Simulation summary

| Crystal | Space group | Theory | Result |
|---|---|---|---|
| orthorhombic AlGaPt4Sc2 | Amm2 | r2SCAN meta-GGA | bulk modulus 160 GPa |
| trigonal CScSnZr | P-3m1 | r2SCAN meta-GGA | quadrupole coupling size (Zr) 11.8 MHz; highest NQR line (Zr) 3.55 MHz; field gradient Vzz (Sn) -34.0 ×10²¹ V/m²; field gradient's asymmetry (Sn) 0.00 |